Formula	Symmetry	Method	Remark	Magnetic moment [Bohr magnetons per atom]
CsLaCdTe$_{3}$	Cmcm, No. 63	r2SCAN+rVV10	-	0.00
Ag3PTe4	Pmn21	r2SCAN+rVV10	-	0.00
ZrTe$_{4}$	P2$_{1}$/m, No. 11	DFT (r2SCAN)	-	0.00
Nd$_{4}$NiMn$_{3}$O$_{12}$	P$\bar{1}$, No. 2	r2SCAN+U	4f moments left out	0.65
Nb$_{3}$C$_{2}$	C2/m, No. 12	r2SCAN+rVV10	-	0.00
Sc$_{3}$BO$_{6}$	Cmc2$_{1}$, No. 36	DFT (r2SCAN)	-	0.00
ScNbSb	I4/mmm	DFT (r2SCAN)	-	0.00
Sc$_{3}$Rh$_{4}$Cu	R$\bar{3}$m, No. 166	DFT (r2SCAN)	-	0.00
CuInTeS	Cc, No. 9	DFT (r2SCAN)	-	0.00
Sr$_{5}$Hg$_{2}$	C2/c, No. 15	DFT (r2SCAN)	-	0.20
In$_{2}$SbSe	P4/mmm, No. 123	DFT (r2SCAN)	-	0.00
orthorhombic NH$_{4}$MnF$_{3}$ perovskite	-	r2SCAN+U	-	0.00